Calculated properties

formula; symmetry; system; method; remark; result
an intermediate of the gas-phase oxidative addition RhCl(CO) + Si2H6 → Rh(SiH3)2Cl(CO); -; triplet, with both the old and the new bonds; r²SCAN-D4//ωB97X-D3(BJ); not checked against measurements; H_rel (298 K, separated reactants as zero) -103.6 kJ mol⁻¹
amorphous oxide with a metal composition of In:Ga:Zn = 2:3:1; -; nearest metal to an H on metal at interstitial H (charge -1); r²SCAN ΔSCF; "not checked against measurements; a learned potential made the glass; without the cell's charged background, about 0.2 eV higher per unit of positive charge; most sites include a lasting rearrangement of the glass; most sites probably have a lower form"; "average Ga 2p binding energy shift for 4 sites occupied by Ga, with respect to the Ga average in the defect-free film -0.27 eV; Ga 2p XPS binding-energy shift from the element's average in the defect-free film (lowest of 4 sites occupied by Ga) -0.42 eV; E_b(Ga 2p, highest of 4 Ga sites) − E_b(Ga 2p, defect-free film mean) -0.10 eV"
Ru(CH3)(CO)2(ads) on Ru(0001); -; -; r²SCAN+rVV10//rev-vdW-DF2; the same calculation in rev-vdW-DF2 missed its lab check; formation energy referenced to solid Ru and gas-phase CH4, H2O and H2 3.37 eV
isolated neutral Cd–Os atom pair; -; lowest electronic state found, spin-unrestricted; scalar-relativistic r²SCAN; -; S² expectation value at an internuclear distance of 2.6 Å 6.07
amorphous oxide with a metal composition of In:Ga:Zn = 1:1:4; -; "In atom (with a share of the trapped electrons; neighbours O at 2.07, 2.09 and 2.27 Å; nearest metal Zn at 2.45 Å; 4.27 Å from the defect) at interstitial H (charge -1; as a hydroxyl; nearest metals Ga at 2.5 Å, Zn at 2.6 Å, Zn at 2.6 Å, In at 2.6 Å and Zn at 2.7 Å)"; LAK on r²SCAN geometries; "such values missed their lab check, which had only other elements; a learned potential made the glass; it may ionize in a larger cell; metals trap two of the electrons, and in HSE06 such forms are almost never as stable as charge +1"; "¹¹⁵In quadrupolar coupling constant C_Q -485 MHz; EFG asymmetry parameter η 0.64"
amorphous SiO2 with 4.1 OH per nm²; -; acetic acid adsorbed, 1.45 nm² cell, gas at 10 Pa; transition-state theory on rev-vdW-DF2//r²SCAN+rVV10; "not checked against measurements; one patch of a glass that a learned potential made; the slab has a lower form"; log10(equilibrium coverage) of the molecularly adsorbed species at 250 °C, as a fraction of sites and with reactions neglected -4.2
isolated neutral Ga–Ir atom pair; -; lowest electronic state found, head-on collision, by centre-of-mass energy; scalar-relativistic ωB97M-V; not checked against measurements; "distance of closest approach r_0 at E = 300 eV 0.891 angstrom; distance of closest approach r_0 at E = 1000 eV 0.665 angstrom; distance of closest approach r_0 at E = 3000 eV 0.4919 angstrom"
a-TiO2 with an OH site density of 4.1 sites/nm²; -; "reaction O-[C3H9Si]* + HfCl4 → O-HfCl3* + [C3H9Si]Cl at a full inhibitor layer of (dimethylamino)trimethylsilane (bound by SiMe3(NMe2) + H* → SiC3H9* + C2H7N; 3.4 per nm²), 1.46 nm² cell"; rev-vdW-DF2//r²SCAN+rVV10; "not checked against measurements; includes a rearrangement of the surface; one patch of a glass that a learned potential made"; ΔE_rxn (separated reactants → adsorbed products) -0.98 eV
wurtzite aluminum nitride; P6_3mc; point defect Fe_{Al}, charge -1, 4 unpaired electrons; HSE06 hybrid DFT; -; "distance between Fe and its 3 nearest N neighbours 2.02 angstrom; radial force constant k_r between Fe and each of its 3 nearest N neighbours 6.6 eV/Å²; 4th shortest Fe–N interatomic distance 2.05 angstrom; spring constant along the line from iron to the 4th closest nitrogen atom 5.4 eV/Å²"
the reactant complex of the gas-phase protolysis Ir(Me-amd)(CO)2 + N2H4 → Ir(NH2NH)(CO)2 + HMe-amd; -; "singlet; HMe-amd: N,N'-dimethylacetamidine, Me-amd: N,N'-dimethylacetamidinate"; ωB97X-D3(BJ); -; "S_rel (298 K, 1 bar, separated reactants as zero) -154.9 J/(mol K); Hirshfeld fragment charge (first reactant) -0.01 e"
W(110)/wz-AlN(0001)/W(110) heterostructure under short-circuit conditions; -; 6 cation planes thick, bcc W strained to fit the film, abrupt single-domain model, at the interface that the polarization points away from; r²SCAN+rVV10; not checked against measurements; "number of contacts from film N to electrode W, normalized by interface area 21.6 per nm²; length of the shortest contact between nitrogen in the film and tungsten in the electrode 2.14 angstrom; average N(film)–W(electrode) contact distance 2.39 angstrom; number of contacts from film Al to electrode W, normalized by interface area 24.0 per nm²; length of the shortest contact between aluminum in the film and tungsten in the electrode 2.73 angstrom; average Al(film)–W(electrode) contact distance 3.00 angstrom"
alpha-alumina; R-3c; C_{Al}-V_{Al} pair, charge -3, C3 symmetry, local vibrational mode: the 2nd highest of 2; RPBE at r²SCAN's lattice; its lab check passed, but had no case like this; harmonic wavenumber ν̃ 944 1/cm
Al(111) with subsurface interstitial P; -; 2.0 P atoms/nm², most stable site 2.15 to 4.3 Å deep; rev-vdW-DF2; "a host atom moved far off its site; metastable, as a structure with a displaced host atom lies lower"; "frozen-host frequency of the lowest-lying of the three vibrational modes of the phosphorus atom 190 1/cm; frequency ν of the second stiffest of the three localized P modes with the host held fixed 199 1/cm; vibrational wavenumber of P in the frozen host (highest of its three modes) 328 1/cm"
hydroxylated monoclinic HfO2(-111), with 2.3 terminal OH and 2.3 bridging OH per nm²; -; "reaction O-Hf(NEtMe)3* + H2O → O-Hf(NEtMe)2(OH)* + HNEtMe (co-reactant's ligand exchange; following O-H* + Hf(NEtMe)4 → O-Hf(NEtMe)3* + HNEtMe; the grafted Hf is bonded to two O of the surface), 1.31 nm² cell"; r²SCAN+rVV10; -; "transition-state interatomic distance of the H–N bond made in the reaction 1.45 angstrom; transition-state interatomic distance of the Hf–O bond made in the reaction 2.33 angstrom; TS bond length of the O–H bond that is cleaved 1.10 angstrom; TS bond length of the Hf–N bond that is cleaved 2.29 angstrom; lower bound on the TS imaginary frequency 365 1/cm"
Au on Se's site in free-standing monolayer 2H-WSe2; -; -; HSE06 hybrid DFT; -; "lowest-energy charge state for a mid-gap Fermi level 0.00 e; highest stable charge state 1 e; lowest thermodynamically stable charge state -1 e"
the gas-phase dissociation InMe2(NEtMe)⁺ → InMe(NEtMe) + CH3⁺; -; -; ωB97M-V//ωB97X-D3(BJ); not checked against measurements; dissociation energy at 0 K 5.62 eV